{"formula": "CH3CHC adsorbed on Rh(211)", "xc": "r2SCAN+rVV10//rev-vdW-DF2", "remark": "the same calculation in rev-vdW-DF2 missed its lab check; the slab's lower magnetic state isn't used", "formation energy (against CH4(g) and H2(g)) [eV]": 2.02}
{"formula": "CH2CCHC on a NiSi(010) surface terminated by both Ni and Si atoms (indexed with b < a < c)", "xc": "r2SCAN+rVV10//rev-vdW-DF2", "remark": "the same calculation in rev-vdW-DF2 missed its lab check", "formation energy (against CH4(g) and H2(g)) [eV]": 4.55}
{"formula": "interstitial H near the interface of amorphous HfO2 on amorphous SiO2", "case": "4.0 Å into the amorphous HfO2 from interface 2, bonded to 1 O at charge +1, bonded to 3 Hf at charge -1, Fermi level at the VBM of amorphous HfO2, against H2 molecules", "xc": "HISS", "remark": "one site in one model; not checked against measurements", "formation energy (charge +1) [eV]": -3.91}
{"formula": "F on O's site in amorphous InGaZnO4 of low density (5.53 g/cm³)", "case": "at an O site originally bonded to Ga at 1.85 Å, Zn at 1.87 Å, Zn at 1.97 Å, Fermi level at the conduction band minimum, against ½F2 and ½O2", "xc": "HSE06 (relaxed in HSE06)", "remark": "a learned potential made the glass; not checked against measurements; one site in one model; the glass itself moved as HSE06 relaxed it", "formation energy (charge +1) [eV]": -1.33}
{"formula": "CCCC/NbSi2(10-12) (Si-terminated)", "xc": "rev-vdW-DF2", "remark": "this method missed its lab check", "formation energy (against CH4(g) and H2(g)) [eV]": 5.52}
{"formula": "Ru(tmm)(CO)2 adsorbed on Ru/Si-terminated CsCl-type RuSi(110)", "case": "tmm: trimethylenemethane", "xc": "optB88-vdW//rev-vdW-DF2", "remark": "the same calculation in rev-vdW-DF2 missed its lab check", "formation energy (against Ru(s), CH4(g), H2O(g) and H2(g)) [eV]": 6.24}
{"formula": "CH3CCCCH3 on the mixed aluminum/rhodium-terminated RhAl (110) surface", "xc": "RPBE//rev-vdW-DF2", "remark": "the same calculation in rev-vdW-DF2 missed its lab check", "formation energy (against CH4(g) and H2(g)) [eV]": 6.97}
{"formula": "CH on the mixed nitrogen/titanium-terminated TiN (100) surface", "xc": "optB88-vdW//rev-vdW-DF2", "remark": "the same calculation in rev-vdW-DF2 missed its lab check", "formation energy (against CH4(g) and H2(g)) [eV]": 2.41}
{"formula": "CH3CHCHC adsorbed on Si-terminated ZrSi2(021) (axes c < a < b)", "xc": "rev-vdW-DF2", "remark": "this method missed its lab check", "formation energy (against CH4(g) and H2(g)) [eV]": 3.35}
{"formula": "cyclo[CCH2CH2CHCHCH2CH2CH] adsorbed on Ir(111) precovered with 3.9 C per nm²", "case": "1.03 nm² cell", "xc": "RPBE//rev-vdW-DF2", "remark": "the same calculation in rev-vdW-DF2 missed its lab check on clean surfaces; the layer rearranges into a higher form than its reference, and a lower one may exist; the search may have missed a lower arrangement of the layer", "formation energy (against CH4(g) and H2(g)) [eV]": 10.16, "change in adsorption energy from the clean surface (positive if weaker) [eV]": 0.80}
{"formula": "OSiO/Mo3Si(110) (Si-terminated)", "xc": "r2SCAN+rVV10//rev-vdW-DF2", "remark": "the same calculation in rev-vdW-DF2 missed its lab check", "formation energy (against H2O(g), SiH4(g) and H2(g)) [eV]": -2.54}
{"formula": "Al(CH3CH(CH2)CH3)3Br adsorbed on a (110)-oriented, aluminum-terminated Al3Ti substrate", "xc": "rev-vdW-DF2", "remark": "this method missed its lab check", "formation energy (against Al(s), HBr(g), CH4(g) and H2(g)) [eV]": 5.16}
{"formula": "Ru(cyclo[C(CH(CH3)2)CHCHC(CH2)CHCH])(tmm) adsorbed on Ru(0001)", "case": "tmm: trimethylenemethane", "xc": "rev-vdW-DF2", "remark": "this method missed its lab check", "formation energy (against Ru(s), CH4(g) and H2(g)) [eV]": 9.94}
{"formula": "Al-terminated γ-TiAl(110) surface with adsorbed Al(N(CH3)2)3Br", "xc": "r2SCAN+rVV10//rev-vdW-DF2", "remark": "the same calculation in rev-vdW-DF2 missed its lab check; the slab's lower magnetic state isn't used", "formation energy (against Al(s), HBr(g), CH4(g), NH3(g) and H2(g)) [eV]": 1.33}
{"formula": "O_i defect in amorphous In-Ga-Zn oxide, cation ratio In:Ga:Zn = 2:1:1", "case": "at a site where it rests at charge 0 as a peroxide ion, with O bonded to Zn at 2.09 Å, Zn at 2.13 Å, In at 2.36 Å, and O bonded to Ga at 1.95 Å, Zn at 2.08 Å, In at 2.36 Å, Fermi level at the conduction band minimum, against ½O2", "xc": "HSE06", "remark": "a learned potential made the glass; not checked against measurements, and a related check on crystals missed; one site in one model; includes a lasting rearrangement of the glass", "formation energy (charge -2) [eV]": -1.03}
{"formula": "CH3NH adsorbed on Si-terminated C54-TiSi2(111)", "xc": "rev-vdW-DF2", "remark": "this method missed its lab check", "formation energy (against CH4(g), NH3(g) and H2(g)) [eV]": 0.08}
{"formula": "(H2)_i in a-GaZnO (Ga:Zn = 5:1)", "case": "mean over sites beside voids, Fermi level at the conduction band minimum, against H2 gas", "xc": "HSE06", "remark": "a learned potential made the glass; not checked against measurements", "formation energy (charge 0, where H2 stays whole) [eV]": 0.29}
{"formula": "V_O filled by one H in amorphous In-Zn-O, In:Zn = 1:2", "case": "mean over 5 sites with 1 In + 3 Zn around the site, Fermi level at the conduction band minimum, against ½O2 and ½H2", "xc": "HSE06", "remark": "a learned potential made the glass; not checked against measurements; some of its traps are shallow in r2SCAN, and may ionise in a larger cell", "formation energy (charge -1) [eV]": 4.21}
{"formula": "CH3CC on the (111) surface of molybdenum", "xc": "rev-vdW-DF2", "remark": "this method missed its lab check", "formation energy (against CH4(g) and H2(g)) [eV]": 1.86}
{"formula": "CH3N(CH)CH adsorbed on Al/Ir-terminated IrAl(110)", "xc": "optB88-vdW//rev-vdW-DF2", "remark": "the same calculation in rev-vdW-DF2 missed its lab check", "formation energy (against CH4(g), NH3(g) and H2(g)) [eV]": 2.83}
{"formula": "CH2C(CH2)NH/NiSi2(111) (Si-terminated)", "xc": "rev-vdW-DF2", "remark": "this method missed its lab check", "formation energy (against CH4(g), NH3(g) and H2(g)) [eV]": 2.12}
{"formula": "C vacancy near the interface of SiO2 on 4H-SiC(11-20)", "case": "3.8 Å into the 4H-SiC from interface 2, at a site bonded to 4 Si, Fermi level at the VBM of 4H-SiC, against graphite", "xc": "r2SCAN", "remark": "one site in one model; includes a wider rearrangement of the stack; not checked against measurements", "formation energy (charge 0) [eV]": 4.16, "formation energy (charge -1) [eV]": 6.57}
{"formula": "adsorbed CHCHCHCC on silicon-terminated MoSi2(10-11) (hexagonal polymorph)", "xc": "rev-vdW-DF2", "remark": "this method missed its lab check", "formation energy (against CH4(g) and H2(g)) [eV]": 5.55}
{"formula": "hydrogen interstitial close to the amorphous HfO2/amorphous InGaZnO4 interface", "case": "1.9 Å into the amorphous InGaZnO4 from interface 1, bonded to 1 O at charge +1, bonded to 1 O at charge -1, Fermi level at the VBM of amorphous InGaZnO4, against H2 molecules", "xc": "r2SCAN", "remark": "one site in one model; its depth differs with its charge; not checked against measurements", "formation energy (charge +1) [eV]": -2.31}